Compound  Case  Theory  Remark  E(host + gas) − E(host) − E(free gas) at the most stable site (median of 5 cells) [eV]  ZPE-corrected solution energy at the most stable site (relative to the free gas, negative if bound, median of 5 cells) [eV]
glassy SiO₂ of low density  one CH4 molecule  r²SCAN+rVV10  not checked against measurements; the glass is a bond-switching model  -0.30  -0.25